hybrid DFT (HSE06) predicts that Na2ThAs2 in P-3m1 has a calculated minimum vertical band gap of 2.090 eV. HSE06+D3 predicts that a 2D sheet of YInI6 in C2 (2-layer-thick film) has a calculated minimum vertical band gap of 2.723 eV. HSEsol+SOC predicts that a (10-11)-cut slab of ZrGe2O6 (approximately 12 Å thick, indexed in the ordered unit cell, with Se on the outermost O sites) has a calculated minimum vertical band gap of 3.492 eV. DFT (PBEsol) gives a (10-10)-oriented surface of YAuO2 in P63/mmc (t_film = 15.3 Å) a calculated minimum vertical band gap of 2.596 eV. hybrid DFT (HSE06) gives a (100)-oriented surface of MgCdZn2O4 in I-4m2 (t_film = 6.6 Å) a calculated minimum vertical band gap of 2.922 eV. hybrid DFT (HSE06) predicts that the (100) surface of CsNaPo in P4/nmm (10.7 Å film) has a calculated minimum vertical band gap of 2.106 eV. hybrid DFT (HSE06) predicts that a (11-20)-oriented surface of CdTiTeO6 in P312 (t_film = 7.7 Å) has a calculated minimum vertical band gap of 3.693 eV. DFT (PBEsol) predicts that a (010)-oriented surface of ScPdP in Pnma (t_film = 7.6 Å) has a calculated minimum vertical band gap of 0.303 eV.